Computed values

1. Cs2IBr (space group P4/mmm): DFT-PBEsol density 3.795 g/cm3, mean NN distance 3.725 angstrom, mean bond length at the I site for 6-fold coordination 3.725 angstrom, mean bond length at the Br site for 6-fold coordination 3.725 angstrom
2. orthorhombic ordered Sc₀.₅Ga₀.₅N(010) surface (space group Pmmn), 9.0 Å thick film: DFT-PBE surface energy σ 0.8 J m⁻²
3. SiGeO4 (space group I41md), (110) surface, 6.5 Å film: DFT-r2SCAN surface energy σ 1.2 J m⁻²
4. monoclinic AlInN₄Sc₂ (space group Cm), hafnium-for-scandium substitution (site 1 of 2), 25% Hf doping: DFT-r2SCAN unit-cell edge length a 10.45 angstrom, lattice parameter b 3.138 angstrom, lattice parameter c 5.468 angstrom, average nearest-neighbor distance at the 6-coordinate dopant site 2.232 angstrom, atomic volume change ΔΩ/Ω0 0.366 %